Computed values

calcium titanium tin oxide Ca$_{2}$TiSnO$_{6}$ (#87), using the Sr$_{2}$TiSnO$_{6}$ cell parameters / GGA-PBEsol / calculated smallest direct gap 2.766 eV
Ti$_{2}$N$_{2}$S (#36) / GGA-PBEsol / calculated band gap 1.34 eV
Co$_{2}$GeSi (#4), +1.5% [010]/[001] shear strain / GGA-PBEsol / mean distance to the nearest neighbour 2.319 Å / shortest distance from Ge to its first shell of neighbours 2.340 Å / longest distance from Ge to its first shell of neighbours 2.822 Å
PbLaAlO4 (I4mm) / r2SCAN meta-GGA / bulk modulus 158 GPa
InBN2 (P-6m2) / r2SCAN+rVV10 / volume 11.7 Å³/atom
lead hafnium tin oxide Pb$_{2}$HfSnO$_{6}$ (#123) / GGA-PBEsol / formation energy -1.99 eV/atom
lanthanum indium arsenide LaInAs (#109) / DFT-LDA / density of states within about 0.2 eV of the Fermi level 0.412 states/eV per atom
fluorite-type titanium(II) hydride / GGA-PBEsol / mean Fermi velocity 1.954 10⁵ m/s
platinum palladium silicide PtPdSi$_{2}$ (#31), under biaxial strain of -3% in the (001) plane / GGA-PBE / density of states within about 0.2 eV of the Fermi level 0.271 states/eV per atom / energy relative to the unstrained cell 21.71 meV/atom / mean in-plane stress, positive in tension -7.741 GPa
aluminum indium gallium oxide Al$_{2}$InGaO$_{6}$ (#146) / GGA-PBEsol / lowest optical phonon at the zone centre (negative if imaginary) 164.8 cm⁻¹
CsNSe (Amm2) / GGA-PBEsol / density of states within about 0.2 eV of the Fermi level 0.814 states/eV per atom / mean Fermi velocity 3.398 10⁵ m/s
AlB2-type YB2 (P6/mmm), +2.4% biaxial strain in the (0001) plane, other dimensions held / GGA-PBE / mean distance to the nearest neighbour 2.210 Å / shortest distance from Y to its first shell of neighbours 2.738 Å / longest distance from Y to its first shell of neighbours 2.738 Å
Ge$_{4}$NH$_{4}$Cl, free-standing 2D crystal / DFT-LDA / calculated band gap 1.28 eV
lithium metatitanate (#15), under biaxial strain of -2.4% in the (001) plane / GGA-PBE / volume 8.5 Å³/atom
GeSi$_{2}$O$_{6}$ (#21), 6 GPa / GGA-PBE / calculated smallest direct gap 4.774 eV
W$_{2}$SSe$_{3}$ (#164), P-3m1 ordered phase, 5% dissimilar pairs / PBE+D3(BJ) / formation energy -0.66 eV/atom